Formula	Symmetry	Case	measured	Theory	Remark	Result
Hf2TaC	C2/m	no spin	-	r2SCAN	-	formation energy per atom -0.53 eV atom⁻¹
AlMnO2	R-3m, No. 166	-	-	r2SCAN	the magnetic order is undecided	highest magnetic moment on any atom 3.16 μB; magnetic polarization J 0.00 T
HfO2	Pca21	-	HfO2 (monoclinic, P21/c): cohesive energy 7.6959 eV per atom (0 K); HfO2 (phase not stated): density 10.2 g/cm³	r2SCAN	-	theoretical density 10.47 g/cm³; ΔE vs. competing phases 20 meV atom⁻¹; cohesive energy 7.80 eV atom⁻¹
Ga2Mg2AgNOF12(10-1) surface	Cm, No. 8	-	-	r2SCAN	may be polar	surface formation energy 0.55 J/m²
B28C3	P1, No. 1	-	-	r2SCAN	-	formation energy per atom 0.00 eV atom⁻¹
orthorhombic neodymium orthoferrite	-	-	density 6.96 g/cm³ (single crystal, X-ray density, X-ray diffraction)	r2SCAN	-	theoretical density 6.94 g/cm³; ΔE vs. competing phases -25 meV atom⁻¹
TiCrZnSe3S	Imm2, No. 44	-	-	r2SCAN+rVV10	-	net magnetization 0.00 μ_B/atom
titanium(III) oxide (Ti2O3)	Immm, No. 71	(001) surface	Ti2O3 (R-3c): work function 3.9 eV (single crystal, (10-12) face, UHV cleaved)	r2SCAN	-	WF 2.99 eV
Sn3Zn11Ge4Sb2Te10	I-4m2, No. 119	-	-	PBEsol	-	mean atomic volume 28.1 A^3/atom
Al6FeCrZrHf3	R3m, No. 160	-	-	r2SCAN	-	formation energy per atom -0.46 eV atom⁻¹
BaCo3N2	P-3m1	-	-	PBEsol	-	shear modulus of elasticity 35 GPa; Young's modulus of elasticity 89 GPa
CaBi2SiO6	P42/mcm	-	-	r2SCAN	-	formation energy per atom -2.13 eV atom⁻¹
Fe2SeS2	Cc, No. 9	-	-	r2SCAN+rVV10	-	theoretical density 3.94 g/cm³; ΔE vs. competing phases 105 meV atom⁻¹; cohesive energy 4.14 eV atom⁻¹
Mg5Te4S	I-4m2, No. 119	-	-	derived from diffusion Monte Carlo on cohesion (with LDA's fixed nodes) and from the RPA on formation and cohesion (on r2SCAN's orbitals)	-	amount by which the random phase approximation underestimates the cohesive energy 0.21 eV atom⁻¹
Sc7Nb2B6O6	P-3m1	-	-	r2SCAN	-	K0 213 GPa
VCr3Al2	P-3m1	-	-	r2SCAN	-	K0 123 GPa